First-principles data

LAK run on TiPtRu₂ (space group P4/mmm, #123), using the TiPtNi₂ cell parameters finished: density of states within about 0.2 eV of the Fermi energy = 0.890 states/eV per atom, average band velocity magnitude at EF = 4.637 10⁵ m/s